DFT results

The band of the skeletal bend at CH bonded to two C and Hf (the lower in wavenumber of 2 such; 2 modes per cell) at the reacting site before the step O-Hf(C5H5)(OH)2* + H2O → O-Hf(OH)3* + CpH (earlier: HfCp(NMe2)3 binds at O-H and loses NMe2 as HNMe2, then H2O replaces the grafted group's NMe2 with OH, releasing HNMe2 (twice)) on α-cristobalite SiO2(101) with 4.9 single silanols per nm² (1.6 nm² cell) was studied in rev-vdW-DF2 (remark: not checked against measurements), where its infrared intensity I$_{⊥}$ (per cell, field perpendicular to the surface plane) equals 0.5 km/mol.